{"formula": "Ag2NaLiI4", "sg": "I-42m, tetragonal", "xc": "r²SCAN", "mass density [g/cm³]": 4.258, "average nearest-neighbour interatomic distance [Å]": 2.824, "a [Å]": 6.730, "unit-cell parameter c [Å]": 12.97, "mean Ag–neighbor distance (4 nearest neighbors) [Å]": 2.861, "mean Na–neighbor distance (4 nearest neighbors) [Å]": 3.045}
{"formula": "ZrPd2Mg", "sg": "Fm-3m", "xc": "r²SCAN", "mass density [g/cm³]": 7.874, "average nearest-neighbour interatomic distance [Å]": 2.823, "a [Å]": 6.519, "average nearest-neighbor distance at the 8-coordinate Mg site [Å]": 2.823}
{"formula": "Zn2Ni3Y", "sg": "P6/mmm, hexagonal", "xc": "r²SCAN", "mass density [g/cm³]": 7.622, "average nearest-neighbour interatomic distance [Å]": 2.503, "a [Å]": 5.101, "unit-cell parameter c [Å]": 3.826, "average nearest-neighbor distance at the 6-coordinate Zn site [Å]": 2.414}
{"formula": "GaTlSe2", "sg": "Pmn21, orthorhombic", "xc": "GGA-PBEsol", "mass density [g/cm³]": 7.309, "average nearest-neighbour interatomic distance [Å]": 2.498, "a [Å]": 3.987, "cell length b [Å]": 4.597, "unit-cell parameter c [Å]": 10.71, "average nearest-neighbor distance at the 4-coordinate Tl site [Å]": 2.809, "experimental value": "GaTlSe2 (C2/c): density = 6.4 g/cm³"}